Compound	Case	Method	Remark	Adsorption energy relative to the isolated gas-phase atom (positive = exothermic) [eV]
single Rh adatom on bare rutile TiO2(110)	no chemical reaction with the support	rev-vdW-DF2	the same calculation in r2SCAN+rVV10 missed its lab check; depends on the slab's thickness	2.84